Computed values

formula  space group  system  functional  remark  result
Pt single atom on suspended monolayer h-BN with a single V_B defect  -  -  r²SCAN+rVV10  this method missed its lab check  binding energy (at its deepest site, against the free atom, positive if bound) 7.12 eV; energy relative to the free atom (at the transition state for passing through) -5.78 eV; energy relative to bulk Pt (at its deepest site) -1.01 eV; energy relative to bulk Pt (at the transition state for passing through) 0.33 eV; energy relative to an adatom on the pristine sheet (at its deepest site) -5.41 eV; energy relative to an adatom on the pristine sheet (at the transition state for passing through) -4.08 eV
solid Al(C11H22N3Si2)(Me)2 (C11H22N3Si2 has SMILES C[Si](C)(C)[N-]c1cccc(N[Si](C)(C)C)n1)  -  molecular crystal in the P21/c structure, primitive cell of 4 formula units  r²SCAN+rVV10//rev-vdW-DF2  the same calculation in rev-vdW-DF2 missed its lab check on differences between like compounds  static sublimation energy (no vibrations) 119.6 kJ/mol; sublimation enthalpy at 298 K (estimated as the static energy minus 2RT) 114.6 kJ/mol
4H-SiC(000-1), otherwise H-terminated  -  reaction CH3* → CH2* + H* (decomposition of an adsorbed fragment; the group's H moves to a surface C atom that is two bonds from its site) at two neighbouring top atoms (C-CH3 and bare C), A = 0.98 nm² per surface cell  RPBE//r²SCAN+rVV10  not checked against measurements  reaction energy -0.13 eV
polar orthorhombic (Pca21) Hf0.5Zr0.5O2 with Ca on 3.12% of the cation sites and compensating vacancies on 1.56% of the O sites  -  (111) film at +3% biaxial strain, one quasi-random Zr16Hf15CaO63 cell, uniform polarization reversal with the polar and spacer layers swapping roles  LDA  not checked against measurements  energy of the reversed state relative to the start, with the dopants left in place 10.0 meV per formula unit; spontaneous polarization (half the charge switched along c) 44.2 μC/cm²
zinc-blende SiGe  F-43m  interstitial Ge, an ordered alloy, charge +1, spin 1/2, about Cs symmetry, nucleus: Si with 2 Si at 2.44 Å and 4 Ge at 2.47 to 2.62 Å, part of the defect and with the most spin  PBEsol on HSE06 geometries  this charge is never the stable one  net spin on the atom (in its Voronoi cell) 0.227 electrons
m-Hf0.5Zr0.5O2 (101) slab in vacuum (P21/c, 12 cation layers)  -  Hf planes alternating with Zr planes, no capping or adsorbates  one-shot HSE06 on r²SCAN+rVV10 orbitals and geometries  not checked against measurements  surface energy (mean of both faces) 1.63 J/m²; energy relative to the bulk monoclinic (P21/c) phase 349.3 meV per cation
the product complex of the gas-phase ligand exchange RhCl3 + Al(C2H5)3 → Rh(C2H5)Cl2 + Al(C2H5)2Cl  -  singlet  PW6B95-D3(BJ)//ωB97X-D3(BJ)  not checked against measurements; a ground state's spin is unsure  enthalpy at 298 K relative to the separated reactants -419.5 kJ/mol
second transition state in the aqueous cleavage of the Si-N bond of SiF3-N(SiH3)2 (a cluster model of silicon nitride) by water (helped by ethylenediamine)  -  3 further explicit waters, etchant at 1 mol/L, associative path; at this point: 2 H transfers  B3LYP-D4/C-PCM  -  Si-N distance (bond to the leaving group) 1.734 Å; magnitude of the imaginary frequency 782 cm-1